Computed values

- reduced-density amorphous InGaZnO4 (ρ = 4.75 g cm⁻³), In atom (neighbours O at 2.06, 2.10, 2.11, 2.15 and 2.41 Å; nearest metal In at 3.09 Å; 2.15 Å from the defect) at an O vacancy (charge +1; the missing O was bonded to 3 In; nearest metals In at 2.1 Å, In at 2.3 Å, In at 2.5 Å, Ga at 3.2 Å and Zn at 3.6 Å): r²SCAN (remark: not checked against measurements; a learned potential made the glass; it may ionize in a larger cell; this method's Ga and In couplings were 30 to 70% too small in two measured radicals; the isotropic part lacks core polarization; this form is never the stable one in HSE06) isotropic hyperfine constant A_iso of ¹¹⁵In 726 MHz, principal value of A(¹¹⁵In) with the smallest magnitude 714 MHz, principal hyperfine parameter Aii of ¹¹⁵In (second largest in magnitude) 716 MHz, ¹¹⁵In HFCC (largest-magnitude principal component) 748 MHz